YFeF6 (C2/m) / r2SCAN+U+rVV10 / 4d orbital population per Y atom (occupied states) 0.9 / barycentre of the filled part of the Y 4d band referenced to the valence band edge Ev -2.78 eV / 3d orbital population per Fe atom (occupied states) 5.5 / barycentre of the filled part of the Fe 3d band referenced to the valence band edge Ev -4.99 eV / 2p orbital population per F atom (occupied states) 5.6 / barycentre of the filled part of the F 2p band referenced to the valence band edge Ev -2.07 eV
Ba2AuGa4Al3 (P-4m2) / r2SCAN meta-GGA / 5p orbital population per Ba atom (occupied states) 5.9 / DOS-weighted average of E − EF over occupied Ba 5p states -13.41 eV / 5d orbital population per Au atom (occupied states) 9.6 / DOS-weighted average of E − EF over occupied Au 5d states -4.70 eV / 4s orbital population per Ga atom (occupied states) 1.2 / DOS-weighted average of E − EF over occupied Ga 4s states -6.34 eV
CeBePuN3 (P21/m, No. 11) / r2SCAN meta-GGA / 5d orbital population per Ce atom (occupied states) 1.5 / DOS-weighted average of E − EF over occupied Ce 5d states -3.62 eV / 4f orbital population per Ce atom (occupied states) 1.1 / DOS-weighted average of E − EF over occupied Ce 4f states -1.05 eV / 6d orbital population per Pu atom (occupied states) 1.5 / DOS-weighted average of E − EF over occupied Pu 6d states -3.64 eV
CdCN3H6Br3 (C2/c) / r2SCAN+rVV10 / 4d orbital population per Cd atom (occupied states) 10 / barycentre of the filled part of the Cd 4d band referenced to the valence band edge Ev -6.97 eV / 2p orbital population per C atom (occupied states) 1.8 / barycentre of the filled part of the C 2p band referenced to the valence band edge Ev -6.50 eV / 2p orbital population per N atom (occupied states) 4.2 / barycentre of the filled part of the N 2p band referenced to the valence band edge Ev -5.39 eV